Computed values

When Si(CH3)3(OC(CH3)(CHC(CH3)(O)))* → acac* + Si(CH3)3* on Pt(111) (acac: acetylacetonate) is calculated with rev-vdW-DF2, the length of the breaking O-Si bond in the transition state is 2.10 Å, the imaginary frequency of the transition state (magnitude, rigid slab) is 123 1/cm, the q_ads(TS), net Bader charge is 0.08 e and the ZPE correction to the forward barrier is -0.02 eV.